{"compound": "AcScTeO6", "space_group": "P312", "system": "+1% uniaxial strain along [0001]", "method": "GGA-PBEsol", "energy relative to the unstrained cell [meV/atom]": 0.391, "uniaxial stress, positive in tension [GPa]": 1.078}
{"compound": "ZrAuCu4", "space_group": "F-43m", "system": "+1.6% biaxial strain in the (111) plane", "method": "EAM (force field)", "energy relative to the unstrained cell [meV/atom]": 4.925, "mean in-plane stress, positive in tension [GPa]": 3.471}
{"compound": "GeSeSnTe", "space_group": "No. 11", "system": "uniaxially strained by +2% along [010]", "method": "rVV10", "energy relative to the unstrained cell [meV/atom]": 1.410, "uniaxial stress, positive in tension [GPa]": 0.759}
{"compound": "Ba₄GeS₄Se₄Si", "space_group": "No. 6", "system": "uniaxially strained by -1.5% along [010]", "method": "MACE-MPA-0 (machine-learned potential)", "energy relative to the unstrained cell [meV/atom]": 0.976, "uniaxial stress, positive in tension [GPa]": -0.693}
{"compound": "chalcopyrite-type P₂SiZn", "system": "uniaxially strained by +1.6% along [100]", "method": "PET-OMat-S (machine-learned potential)", "energy relative to the unstrained cell [meV/atom]": 1.566, "uniaxial stress, positive in tension [GPa]": 1.641}
{"compound": "Ruddlesden-Popper Ba₂O₄Sn", "space_group": "No. 139", "system": "uniaxially strained by +1% along [001]", "method": "mBEEF", "energy relative to the unstrained cell [meV/atom]": 0.640, "uniaxial stress, positive in tension [GPa]": 1.400}
{"compound": "Ba₂Ga₃Si", "space_group": "No. 191", "system": "biaxially strained by -3% in the (11-20) plane, cell otherwise fixed", "method": "PET-OMat-S (machine-learned potential)", "energy relative to the unstrained cell [meV/atom]": 16.49, "mean in-plane stress, positive in tension [GPa]": -3.297}
{"compound": "Cd₂HgSSe₃Zn", "space_group": "No. 25", "system": "-2.4% isotropic strain within the (001) plane", "method": "SCAN+rVV10", "remark": "doubtful: the cell isn't fully relaxed", "energy relative to the unstrained cell [meV/atom]": 5.972, "mean in-plane stress, positive in tension [GPa]": -1.392}